- rhombohedral Rh2RuAl4 (space group R3m), under biaxial strain of +2% in the (0001) plane, other dimensions fixed: r2SCAN average distance from each atom to its closest neighbor 2.557 angstrom, shortest center-to-vertex distance in the Al coordination polyhedron 2.549 angstrom, longest Al bond length in the first coordination shell 2.904 angstrom
- trigonal Sn3Si5C6Ge2 (space group P3m1), under biaxial strain of +1.6% in the (0001) plane, other dimensions fixed: r²SCAN+rVV10 average distance from each atom to its closest neighbor 2.021 angstrom, shortest center-to-vertex distance in the Si coordination polyhedron 1.864 angstrom